Calculated properties

Compound, Symmetry, System, Method, Remark, Result, experimental value
Hf3CrAl2C2, #156, "neutral V_Al (12-fold site), 32-atom supercell", HISS, -, total magnetic moment per cell 7.358 μB; largest local magnetic moment (spin contribution) 2.601 μB, -
BaSrAu2Sn, #5, -, SCAN+rVV10, doubtful: it includes the strain energy of another functional's geometry, energy relative to the composition-weighted average of Ba2Au2Sn and Sr2Au2Sn in their Immm forms 11.40 meV per atom, -
ThP2S6, P42/m, "(100) surface, 13.9 Å film", DFT-HSE06, -, electron work function 5.67 eV, -
SrPdAs, #194, "(11-20) slab, slab thickness = 8.5 Å", DFT-r2SCAN, -, N(E) within ~0.2 eV of E_F 0.776 states/eV per atom, -
ZrTaAlC, P63mc, "O substituting for C, 5.56% O", HSE12s, -, N(E) within ~0.4 eV of E_F 0.274 states/eV per atom, -
Ga3Al2As4Sb, Cm, "(010) surface, 6.1 Å film", DFT-HSE06, -, valence band maximum below the vacuum level 5.46 eV, -
Hf3Pt2PdZnIn2, Amm2, "(010) surface, 6.4 Å film", vdW-DF-cx, -, electron work function 4.04 eV, -
Mo3Al2C, P4132, "Ge substituting for C, 1 in 4", DFT-HSE06, -, N(E) within ~0.4 eV of E_F 0.450 states/eV per atom, -
VW2GeSi5, #107, -, HISS, -, N(E) within ~0.4 eV of E_F 0.185 states/eV per atom, -
sphalerite ZnTe, -, -, vdW-DF-cx, -, calculated largest E_g near the Fermi energy 1.147 eV; calculated ε(lowest unoccupied) − ε(highest occupied) 1.147 eV, "band gap 2.25 eV (sphalerite, at Γ)"
Na2BiInSe4, #10, "neutral Na_In, 32-atom supercell, elemental reference states", DFT-r2SCAN, -, defect formation enthalpy ΔH_f 1.05 eV, -
ordered Sb2S0.5Te2.5, #12, "atomically thin sheet, 2L", N12-SX, -, E_vac − E_CBM 3.99 eV, -